Calculated properties

O₂Si≡Si• centre near the SiO2/Si(110) interface, 1.4 Å into the amorphous SiO2 from interface 1, total charge 0, reaction: Si-H + H2O → Si-OH + H2 / r2SCAN (remark: one path at one site in one model; not checked against measurements) / E_a (forward): 1.66 eV
a Si dangling bond (backed by two Si and one O) near the interface of Al2O3 on Si(001), 0.6 Å into the Si from interface 1, the upper (001) face of Si against Al2O3, total charge 0, reaction: Si-H → H in one of that atom's back bonds / HSE06 (remark: one path at one site in one model; this method missed its lab check) / E_a (forward): 2.06 eV / activation energy of the reverse reaction: 0.08 eV / ΔE = E_final − E_initial: 1.98 eV